Calculated properties

a-Hf₀.₅₈La₀.₃₄Al₀.₀₈O₁.₇₉ / r2SCAN+rVV10 (remark: a learned potential made the glass) / density 7.859 g/cm³ / Young's modulus 118 GPa / mean coordination of the cations 6.38 / mean bond length 2.241 Å / formation energy -3.73 eV/atom
a-Hf₀.₅₁Ta₀.₄₉O₂.₂₄₅ / r2SCAN+rVV10 (remark: a learned potential made the glass) / density 8.657 g/cm³ / Young's modulus 121 GPa / mean coordination of the cations 6.24 / mean bond length 2.054 Å / formation energy -3.36 eV/atom
amorphous Ge89Ti11 oxide / r2SCAN+rVV10 (remark: a learned potential made the glass) / density 3.606 g/cm³ / Young's modulus 45.7 GPa / mean coordination of the cations 4.11 / mean bond length 1.761 Å / formation energy -1.87 eV/atom
a-SiLaYOxNy (Si:La:Y = 57:37:6, O:N = 81:19) / r2SCAN+rVV10 (remark: a learned potential made the glass) / density 4.422 g/cm³ / Young's modulus 82.2 GPa / mean coordination of the cations 5.34 / mean bond length 2.143 Å / formation energy -2.98 eV/atom
a-Zn₀.₆₆In₀.₂₄Al₀.₁O₁.₁₇ / r2SCAN+rVV10 (remark: a learned potential made the glass) / density 5.691 g/cm³ / Young's modulus 100 GPa / mean coordination of the cations 4.50 / mean bond length 2.019 Å / formation energy -1.78 eV/atom
a-Sn₀.₄₄In₀.₃Zn₀.₂₆O₁.₅₉ / r2SCAN+rVV10 (remark: a learned potential made the glass) / density 6.530 g/cm³ / Young's modulus 121 GPa / mean coordination of the cations 5.39 / mean bond length 2.079 Å / formation energy -1.74 eV/atom
a-In₀.₉₂Hf₀.₀₈O₁.₅₄ / r2SCAN+rVV10 (remark: a learned potential made the glass) / density 7.158 g/cm³ / Young's modulus 114 GPa / mean coordination of the cations 5.64 / mean bond length 2.155 Å / formation energy -1.97 eV/atom
a-Ga–Ge–Sb–Te (30 at.% Ga, 20 at.% Ge, 20 at.% Sb and 30 at.% Te) / r2SCAN+rVV10 (remark: a learned potential made the glass) / density 5.571 g/cm³ / Young's modulus 44.7 GPa / mean coordination 3.50 / mean bond length 2.658 Å / formation energy -0.0665 eV/atom
a-Ge₀.₀₉Sb₀.₃₂Se₀.₂₈S₀.₃₁ / r2SCAN+rVV10 (remark: a learned potential made the glass) / density 4.405 g/cm³ / Young's modulus 18.3 GPa / mean coordination 2.54 / mean bond length 2.505 Å / formation energy -0.205 eV/atom
a-Mo₀.₇₃N₀.₂₇ / r²SCAN (remark: a learned potential made the glass) / density 9.208 g/cm³ / mean coordination 10.8 / mean bond length 2.689 Å / formation energy -0.0461 eV/atom
a-In₀.₃Sn₀.₂₆Mg₀.₂₄W₀.₂O₁.₈₁ / r2SCAN+rVV10 (remark: a learned potential made the glass) / density 6.213 g/cm³ / Young's modulus 98.1 GPa / mean coordination of the cations 5.37 / mean bond length 2.038 Å / formation energy -2.11 eV/atom
amorphous Zr56Ta44 oxide / r2SCAN+rVV10 (remark: a learned potential made the glass) / density 6.725 g/cm³ / Young's modulus 121 GPa / mean coordination of the cations 6.28 / mean bond length 2.069 Å / formation energy -3.36 eV/atom
a-Ga₀.₂₂Ge₀.₀₅Se₀.₇₃ / r2SCAN+rVV10 (remark: a learned potential made the glass) / density 4.493 g/cm³ / Young's modulus 22.0 GPa / mean coordination 2.74 / mean bond length 2.406 Å / formation energy -0.315 eV/atom
amorphous As24Se76 / a learned potential / density 4.191 g/cm³ / number density 32.36 atoms/nm³ / mean coordination 2.244
a-Zr₀.₈₁Sc₀.₁₉O₁.₉₀₅ / r2SCAN+rVV10 (remark: a learned potential made the glass) / density 5.278 g/cm³ / Young's modulus 143 GPa / mean coordination of the cations 6.47 / mean bond length 2.130 Å / formation energy -3.69 eV/atom
amorphous Co75P15Si10 / r²SCAN (remark: a learned potential made the glass) / density 7.859 g/cm³ / mean coordination 11.9 / mean bond length 2.479 Å / formation energy -0.142 eV/atom